Computed values

Compound	Symmetry	System	Method	Remark	Result
Ti3Pt4	I4/mmm, #139	-	vdW-DF-cx	-	DOS within ~0.2 eV of EF 0.792 states/eV per atom
Pb5SnSe6	P-3m1, #164	(11-20) biaxial strain, ε = +3%	GGA-PBEsol	-	computed E_gap 0.0 eV
ZrIr2Pt	P4/mmm, #123	-	GGA-PBEsol	without LO-TO splitting	highest optical phonon frequency at Γ 207 1/cm
Cd5Hg2Se7	R3m, #160	-	Stillinger-Weber (force field)	-	compression modulus 53 GPa
MgBi2O6	P-42_1m, #113	-	SevenNet-0 (machine-learned potential)	-	formation energy -1.2 eV/atom
LaCoGe	P4/nmm, #129	-	PBEsol+SOC	-	DOS within ~0.2 eV of EF 0.584 states/eV per atom; maximum atom-resolved spin moment 0.450 Bohr magnetons; magnitude of the largest atomic orbital magnetic moment 0.021 Bohr magnetons
Ga8TeSe4S3	P3m1, #156	-	HSE06+D3	-	computed min. direct gap 1.104 eV
Al2GaSb2As	I4mm, #107	-	PET-OMAD-S (machine-learned potential)	-	lowest optical phonon frequency at Γ (imaginary shown as negative) -42.08 1/cm
wurtzite-stannite Cu2CdGeS4	-	(010) biaxial strain, ε = +0.5%	PET-MAD-S 1.6 (machine-learned potential)	-	E(ε) − E(0) 0.369 meV/atom; average of the two in-plane principal stresses (tension taken as positive) 0.582 GPa
C6H6N2OSe2	P2_1, #4	keeping the C6H6N2OS2 lattice	r2SCAN+D3(BJ)	-	harmonic mean of the directional hole effective masses 1.970 m0
SrCu2GeTe4	I-42m	-	r²SCAN	doubtful: it relaxed to a cell whose proportions differ from the given one's by over 8%	average volume per atom 30 Å³/atom
Sc3SbSe2Te4	Pm	-	HSE06+D3	-	absorption edge at α = 10 μm⁻¹ 2.262 eV; reflectivity at 589 nm 36.30 %; n at 589 nm 4.026; n at 193 nm 1.425; optical extinction coefficient at a wavelength of 193 nm 1.768
Hf3Fe4Al	R-3m, #166	-	r²SCAN	-	mass density 11.45 g cm⁻³; mean nearest-neighbour (NN) spacing 2.592 angstrom; lattice parameter a 4.314 angstrom; length of lattice vector c 21.21 angstrom; mean radius of the first coordination shell around the iron site 2.758 angstrom
GaInPAs	I-4m2	-	GGA-PBEsol	-	formation energy -0.2 eV/atom
AgPtAu6	I4/mmm, #139	(110) biaxial strain, ε = +2.25%	EAM (force field)	-	E(ε) − E(0) 8.918 meV/atom; average of the two in-plane principal stresses (tension taken as positive) 3.786 GPa
Al2PAs	R-3m, #166	-	optB88-vdW	-	formation energy -0.4 eV/atom